Computed values

## amorphous Ga2O3 (a-Ga2O3), Ga atom (neighbours O at 1.81, 1.92, 1.97 and 2.05 Å; H at 1.70 Å; nearest metal Ga at 3.01 Å; 1.7 Å from the defect) at an O vacancy holding one H (charge 0; as H on metal; the missing O was bonded to 3 Ga; nearest metals Ga at 1.9 Å, Ga at 2.2 Å, Ga at 2.3 Å, Ga at 3.0 Å and Ga at 3.5 Å)
r²SCAN results
remark: not checked against measurements; a learned potential made the glass; this method's Ga and In couplings were 30 to 70% too small in two measured radicals; the isotropic part lacks core polarization; this form is never the stable one in HSE06
isotropic ⁶⁹Ga hyperfine coupling: 198 MHz
principal ⁶⁹Ga hyperfine value (smallest in size): 189 MHz
principal ⁶⁹Ga hyperfine value (middle in size): 190 MHz
principal ⁶⁹Ga hyperfine value (largest in size): 214 MHz